Calculated properties

Crystal & Space group & System & Functional & Result \\
\hline
scandium orthovanadate & Cmcm & vanadium self-interstitial & DD-RSH-CAM & transition level above valence band (0/-1) 3.77 eV; transition level below conduction band (0/-1) 2.49 eV \\
Y3InO6 & R-3 & O self-interstitial & r2SCAN with HSE06 band edges & transition level above valence band (+2/+1) 0.06 eV; transition level below conduction band (+2/+1) 5.14 eV; transition level above valence band (+1/0) 0.75 eV; transition level below conduction band (+1/0) 4.45 eV; transition level above valence band (0/-2) 2.38 eV; transition level below conduction band (0/-2) 2.82 eV \\